{"compound": "β-Si3N4 (0001) surface with NH2 and NH densities of 6.0 and 6.0 nm⁻², respectively", "system": "reaction N-H* + N-HfCl3* → (N)2HfCl2* + HCl (later ligand exchange; following N-H* + HfCl4 → N-HfCl3* + HCl; the grafted Hf is bonded to one N and three NH2 of the surface), 1.50 nm² supercell", "method": "transition-state theory on HSE06-D3(BJ)//r²SCAN+rVV10", "remark": "r2SCAN+rVV10 missed its lab check on barriers; the products lie above the transition state", "log10 k (k in s⁻¹) at 100 °C": -1.1, "log10 k (k in s⁻¹) at 200 °C": 2.1, "log10 k (k in s⁻¹) at 300 °C": 4.2, "log10 k (k in s⁻¹) at 400 °C": 5.7}
{"compound": "the gas-phase dissociative electron attachment e⁻ + Ta(NH2)4 → Ta(NH2)3 + NH2⁻", "method": "r²SCAN-D4//ωB97X-D3(BJ)", "remark": "not checked against measurements", "thermochemical onset at 0 K [eV]": 3.40}
{"compound": "a-HfO2 with an OH site density of 6.7 sites/nm²", "system": "reaction Mo(CO)6 → Mo(CO)5* + CO, A = 1.19 nm², P = 10 Pa", "method": "transition-state theory on ωB97M-V//r²SCAN+rVV10", "remark": "r2SCAN+rVV10 missed its lab check on sticking probabilities; one patch of a glass that a learned potential made", "Arrhenius activation energy referenced to the adsorbed state at 250 °C [eV]": 1.15, "log10 of the surface reaction rate constant relative to the adsorbed state, k in s⁻¹, T = 250 °C": 1.8, "base-10 logarithm of the reverse rate coefficient in s⁻¹ at 250 °C": 6.4, "log10 of the reaction probability per surface collision at 250 °C": -8.4}
{"compound": "amorphous-phase InGaZnO4", "system": "In atom (bonded to 5 O; 3.82 Å from the defect) at interstitial H (charge +1; as a hydroxyl; nearest metals In at 2.5 Å, In at 2.7 Å, In at 2.7 Å, Ga at 2.7 Å and Ga at 2.8 Å)", "method": "r2SCAN meta-GGA", "remark": "not checked against measurements; a learned potential made the glass; without the cell's charged background, about 0.2 eV higher per unit of positive charge; with the core hole its sign may differ", "In 1s BE shift (initial state only) vs. mean In BE of the defect-free film [eV]": -0.17, "ΔE_B(In 1s, initial state) with respect to the same site in the defect-free cell [eV]": 0.28}